Computed values

At the TASK on r2SCAN geometries level, Si₃Ge in the P-4m2 structure with 2.08% substitution of Si by V (7.5×10²⁰ cm⁻³) (ordered alloy, periodic array of neutral dopants, site beside 2 Si and 2 Ge, at the undoped r2SCAN lattice, site symmetry mm2, no spin-orbit coupling) (remark: not checked against measurements; another form is close in energy, and other methods may prefer it) shows a majority-channel V d-level centroid in the conduction band, E − E_VBM of 1.27 eV, a low-energy edge of the majority-spin vanadium d level in the conduction band, referenced to the valence band top of 1.03 eV, an E_top(majority-spin V d, CB) − E_VBM of 1.71 eV, a filling of the majority-spin V d level in the conduction band of 0.0 % and a localization on V of the majority-spin V d level in the CB of 50 %.